Calculated properties

r2SCAN+rVV10 predicts that an N atom (bonded to 2 H and C, and to Al of the surface) of intact adsorbed aniline on bare a-Al2O3 surface (coverage 0.90 per nm²) (remark: one small patch, and a learned potential made the glass) has a bond length N-H of 1.02 Å, a bond length N-C of 1.45 Å, a bond length N-Al (to the surface) of 2.03 Å and a height above the adsorbate-free surface's top heavy atom of 1.6 Å.